formula, system, functional, remark, result
gaseous ZrCl3(OSiH3), name: trichloro(siloxo)zirconium, binary-encounter-Bethe (BEB) theory on Hartree-Fock orbitals with an ωB97M-V threshold, not checked against measurements, "rate coefficient for ionization by electron impact (Maxwell–Boltzmann distribution, k_BT_e = 2 eV) 2.2e-16 m³/s"
gaseous Ru(CO)4(thf), name: tetracarbonyl(tetrahydrofuran)ruthenium, binary-encounter-Bethe (BEB) theory on G0W0 levels//ωB97X-D3(BJ), not checked against measurements, "rate coefficient for ionization by electron impact (Maxwell–Boltzmann distribution, k_BT_e = 2 eV) 1.2e-15 m³/s; rate coefficient for ionization by electron impact (Maxwell–Boltzmann distribution, k_BT_e = 3 eV) 7.2e-15 m³/s; rate coefficient for ionization by electron impact (Maxwell–Boltzmann distribution, k_BT_e = 5 eV) 4e-14 m³/s; rate coefficient for ionization by electron impact (Maxwell–Boltzmann distribution, k_BT_e = 10 eV) 2e-13 m³/s"